First-principles data

Formula; Space group; System; Method; Remark; Result
Pca2₁ ZrO2 with 12.5% Ta on cation sites and 6.25% N on anion sites; -; unstressed, disorder represented by a single Zr28Ta4O60N4 quasirandom cell; DFT-LDA; not checked against measurements; "lattice parameter a 5.199 angstrom; unit-cell dimension along the b axis 4.994 angstrom; lattice parameter c 5.021 angstrom"
TiO2:Al,P (rutile, 1 Al_Ti + 1 P_Ti in 8 f.u.); -; space group P1, lowest-energy configuration sampled, fully relaxed at zero pressure, a ≤ b in the parent rutile frame; GGA-PBEsol; not checked against measurements; "lattice parameter a 4.567 angstrom; length of lattice vector b 4.627 angstrom; c 2.927 angstrom; V/Z 30.90 Å3; largest deviation of α, β or γ from 90° 1.7 °"
Al0.75Sc0.25N with 12.5% cation-site Y doping in the layered-hexagonal (h-BN-type) phase, layers held planar; -; unstressed, disorder represented by a single Al30Sc12Y6N48 quasirandom cell; GGA-PBEsol; not checked against measurements; "lattice parameter a 3.489 angstrom; lattice parameter c 4.360 angstrom"
layered Y-doped Pca2₁ ZrO2, Y on 6.25% of cation sites filling adjacent cation planes ⊥ b in turn, with compensating vacancies on 1.56% of O sites; -; fully relaxed Zr30Y2O63 supercell; DFT-LDA; -; "lattice parameter a 5.223 angstrom; unit-cell dimension along the b axis 5.031 angstrom; lattice parameter c 5.056 angstrom"
polar orthorhombic (Pca21) HfO2 with Ti on 6.25% of the cation sites; -; (001) film at +2% biaxial strain, one quasi-random Hf30Ti2O64 cell; r2SCAN+rVV10; not checked against measurements; "lattice parameter a 5.326 angstrom; unit-cell dimension along the b axis 5.098 angstrom; lattice parameter c 4.983 angstrom"
Cu2YLiP2; No. 164; -; r²SCAN; -; "lattice parameter a 3.962 angstrom; c 6.605 angstrom"
GaN (wurtzite), Li content 4.17% and P content 4.17% of cation sites; -; unstressed, disorder represented by a single Ga44Li2P2N48 quasirandom cell; r2SCAN+rVV10; not checked against measurements; "lattice parameter a 3.165 angstrom; lattice parameter c 5.156 angstrom"
perovskite SrHfO3 with 1 Y_Hf and 1 Nb_Hf substitutions in 8 formula units; -; zero-stress geometry in P-1, lowest-energy atomic arrangement found, axes chosen so that apc ≤ bpc ≤ cpc; DFT-LDA; not checked against measurements; "lattice parameter a 4.038 angstrom; length of lattice vector b 4.050 angstrom; c 4.051 angstrom; V/Z 66.24 Å3; mean bridging-anion bond angle between neighbouring octahedra 154.7 °; largest deviation of α, β or γ from 90° 0.5 °"
GaN (wurtzite), Ca content 16.7% and Si content 16.7% of cation sites; -; (0001) growth plane, -2% biaxial strain, disorder represented by a single quasi-random Ga32Ca8Si8N48 supercell; GGA-PBEsol; not checked against measurements; "lattice parameter a 3.173 angstrom; lattice parameter c 5.284 angstrom"
nitrogen-doped polar orthorhombic ZrO2 (space group Pca2_1), N on 3.12% of anion sites, compensating V_O on 1.56% of O sites; -; fully relaxed Zr32O61N2 supercell; HSE; not checked against measurements; "lattice parameter a 5.262 angstrom; unit-cell dimension along the b axis 5.061 angstrom; lattice parameter c 5.100 angstrom"
GaN (wurtzite), Zn content 25% and W content 8.33% of cation sites; -; unstressed, disorder represented by a single Ga32Zn12W4N48 quasirandom cell; r²SCAN; not checked against measurements; "lattice parameter a 3.230 angstrom; lattice parameter c 5.236 angstrom"
polar orthorhombic (space group No. 29) ZrO2 co-substituted with Y (12.5% of cation sites) and Si (6.25% of cation sites) plus compensating O-site vacancies (3.12% of O sites); -; unstressed, disorder represented by a single Zr26Y4Si2O62 quasirandom cell; DFT-LDA; not checked against measurements; "lattice parameter a 5.182 angstrom; unit-cell dimension along the b axis 5.049 angstrom; lattice parameter c 5.065 angstrom"